r²SCAN+U gives Ni2(SeO3)Cl2 (Pnma) a formation energy per atom of -1.01 eV per atom.
r2SCAN meta-GGA predicts that tetragonal GeRe₂O₆ (P4₂/mnm, no. 136) has a formation energy per atom of -1.63 eV per atom.
r2SCAN meta-GGA gives cubic CsSiAsTe (P4̄3m, no. 215) a formation energy per atom of -0.54 eV per atom.
r2SCAN meta-GGA predicts that monoclinic Ca-Sm-Rh compound Ca₅Sm₂Rh (C2/m, no. 12) has a formation energy per atom of -0.21 eV per atom.